Crystal & Symmetry & Case & Method & Remark & Electron effective mass m* [m0] \\
\hline
trigonal GaAl$_2$PAs$_2$ & P3m1, trigonal & uniaxially strained by -0.75% along [0001] & r2SCAN & - & 0.34 \\
antifluorite K$_2$Te & - & - & r2SCAN & - & 0.32 \\
monoclinic Hf$_2$ZrTiO$_8$ & Pm, monoclinic & ε$_{biax}$ = +4.5% in the (010) plane & PBEsol & doubtful & 4.55 \\
monoclinic HfTi$_3$O$_8$ & Cm, monoclinic & +2.4% biaxial strain parallel to (010), zero out-of-plane strain & PBEsol & doubtful & 2.50 \\
trigonal La$_2$YLuO$_6$ & P3m1, trigonal & - & AM05 & - & 1.05 \\
monoclinic AuInO$_3$ & C2/c, monoclinic & ε$_{biax}$ = -3% in the (010) plane & PBEsol & - & 0.98 \\
Sn3PO4F3 & R3 & - & PBEsol & - & 0.86 \\
AlInGa2O6 & R3 & on the lattice of ScInGa2O6 & PBEsol & - & 0.21 \\
Ga5PAs3Sb & Cm & - & PBE+D3(BJ) & doubtful: the gap is so narrow that the bands may be inverted & 0.02 \\
tetragonal Mg$_2$SnSiN$_4$ & I$\bar{4}$, tetragonal & uniaxially strained by -0.8% along [001] & LDA & - & 0.26 \\
SnGeSb$_4$S$_8$ & - & atomically thin sheet & PBEsol & - & 0.15 \\
SnWO5 & Pmn21 & - & PBE & - & 0.75 \\
tetragonal CdZnS$_2$ & P$\bar{4}$m2, tetragonal & +2% axial strain along [110] at fixed cross-section & PBE & - & 0.15 \\
monoclinic HfZr$_2$TiO$_8$ & Pm, monoclinic & ε$_{biax}$ = +1.5% in the (001) plane & PBEsol & - & 1.15 \\
In$_5$GaTe$_2$Se$_4$ & - & atomically thin sheet, biaxial strain ε$_∥$ = +3% & PBEsol & - & 0.17 \\
KLaZr2O6 & Amm2 & - & LDA & doubtful & 0.71 \\
hexagonal Hf$_3$Si$_3$N$_8$ & P$\bar{6}$, hexagonal & - & PBEsol & - & 0.43 \\
trigonal CsScMo$_2$O$_8$ & P$\bar{3}$m1, trigonal & - & PBE & - & 1.18 \\
monoclinic InAlS$_3$ & Cm, monoclinic & uniaxially strained by -3% along [010] & LDA & - & 0.39 \\
monoclinic Al$_5$PAs$_2$Sb$_2$ & Cm, monoclinic & uniaxially strained by +2.4% along [001] & PBE & doubtful & 0.36 \\
orthorhombic ZnGeN2 & Pna21 & +3% biaxial strain in the (001) plane & PBEsol & - & 0.16 \\
tetragonal Ti$_3$ZrO$_8$ & P$\bar{4}$m2, tetragonal & - & PBE & - & 0.86 \\
trigonal Li$_3$Ta$_2$NbO$_9$ & P$\bar{3}$m1, trigonal & - & PBE & - & 0.42 \\
orthorhombic TiWO$_5$ & Pmc2$_1$, orthorhombic & - & revTPSS & - & 0.99 \\
delafossite AgAlO$_2$ & R$\bar{3}$m, rhombohedral & - & PBEsol+U+D3 & - & 0.49 \\
AlP & R-3m & on the lattice of GaP & PBE+D3(BJ) & - & 0.22 \\
monoclinic WMo$_3$O$_{12}$ & Pm, monoclinic & uniaxially strained by +1.2% along [100] & rev-vdW-DF2 & - & 1.02 \\
cubic HfO2 & Fm-3m & - & WC & - & 0.79 \\
HfSSe & - & sheet & WC+SOC & - & 0.32 \\
hexagonal AlBN$_2$ & P$\bar{6}$m2, hexagonal & - & PBE+D3(BJ) & - & 1.47 \\
rhombohedral Al$_2$PAs & R3m, rhombohedral & - & PBE & - & 0.33 \\
tetragonal InSi$_2$SbO$_8$ & I$\bar{4}$m2, tetragonal & - & PBEsol & - & 0.29 \\